Computed values

Q: What does r2SCAN+rVV10 give for single Bi atom on freestanding 1T-SnS2 monolayer with two S vacancies at nearest sites on opposite faces (at the first-order saddle point of the penetration path) (remark: the spin state depends on the k-mesh)?
A: The Hirshfeld spin moment of Bi is 0.12 μ_B and the M_tot is 1 μ_B.